Calculated properties

monoclinic HfO2 in P21/c, C on O's site, on the O site with 3 Hf neighbours at a mean 2.08 Å, net spin 1 μB at charge +1 and 0 μB at charge 0, in a metastable form at charge 0 by HISS (remark: it has rearranged away from the named sites; one charge is never the lowest (negative U); such values missed their lab check) => vertical emission energy if radiative (electron capture at charge +1) 0.99 eV, vertical photoionization energy (electron release from charge 0) 4.03 eV
quartz (SiO₂) in #154, As incorporated on the O sublattice (AsO), spin-polarized, total moment 1 μB at charge state +2 and 0 μB at charge state +1, not the lowest-energy structure but a metastable one at charge state +2 by DD-r2SCAN (remark: the spin is unsure; a lower electronic state was found; a lower state was found; such values missed their lab check) => vertical emission energy if radiative (electron capture at charge +2) 6.08 eV, vertical photoionization energy (electron release from charge +1) 9.59 eV, vertical emission energy if radiative (hole capture at charge +1) 0.99 eV, vertical photoionization energy (hole release from charge +2) 4.50 eV
GaN, interstitial Rh (Rhᵢ), net spin moment: 1 μB for charge +2, 2 μB for charge +1 by DD-r2SCAN (remark: such values missed their lab check) => vertical emission energy if radiative (electron capture at charge +2) 1.26 eV, vertical photoionization energy (electron release from charge +1) 2.95 eV, vertical emission energy if radiative (hole capture at charge +1) 0.74 eV, vertical photoionization energy (hole release from charge +2) 2.43 eV
beta-Si₃N₄ in #176, Pt incorporated on the Si sublattice (PtSi), net spin moment: 1 μB for charge -3, 0 μB for charge -4 by r2SCAN (remark: an unsure charge correction; such energies were too low in their lab check) => vertical emission energy if radiative (electron capture at charge -3) 0.25 eV, vertical photoionization energy (electron release from charge -4) 2.36 eV, vertical emission energy if radiative (hole capture at charge -4) 2.63 eV, vertical photoionization energy (hole release from charge -3) 4.74 eV
4H-SiC, F incorporated on the C sublattice (FC), quasi-cubic (k) C site, total magnetic moment 0 μB for q = +3 and 1 μB for q = +2, metastable configuration for q = +3 by r2SCAN (remark: one charge is never the lowest (negative U); such energies were too low in their lab check) => vertical emission energy if radiative (electron capture at charge +3) 1.50 eV, vertical photoionization energy (electron release from charge +2) 2.56 eV, vertical emission energy if radiative (hole capture at charge +2) 0.05 eV, vertical photoionization energy (hole release from charge +3) 1.11 eV
diamond cubic Si in Fd-3m, Te on Si's site, net spin 1 μB at charge +1 and 0 μB at charge 0 by DD-r2SCAN (remark: such values missed their lab check) => vertical emission energy if radiative (electron capture at charge +1) 0.16 eV, vertical photoionization energy (electron release from charge 0) 0.19 eV, vertical emission energy if radiative (hole capture at charge 0) 0.95 eV, vertical photoionization energy (hole release from charge +1) 0.98 eV